Formula; Space group; Method; Result
BiCuSeCl₂; Pnma, No. 62; r2SCAN+rVV10; "density ρ 6.13 g/cm^3; formation energy with respect to competing phases 23 meV per atom; cohesion energy 3.16 eV per atom"
Sr₂CuPtO₆; I4/m, No. 87; r2SCAN meta-GGA; ΔHf -1.63 eV per atom
V4O5F; C2; r2SCAN+U; "largest atomic magnetic moment 1.78 μ_B; magnetization 0.00 T; energy of the lowest non-ferromagnetic order relative to the ferromagnetic state -46 meV per magnetic atom"
HgMn3Te4; I-42m; r2SCAN+rVV10; ΔHf -0.44 eV per atom